Simulation summary

1. CoSe (cobalt(II) selenide) in #194, at 3 GPa: WC mean density of states in a window of roughly ±0.2 eV centred on E_F 1.001 states/eV per atom, average v_F 3.454 10⁵ m/s
2. CdSiN2 in #160, under biaxial strain of +0.5% in the (0001) plane: PET-MAD-S 1.6 (machine-learned potential) lowest Γ-point phonon frequency excluding acoustic modes (imaginary reported as negative) 126.9 cm⁻¹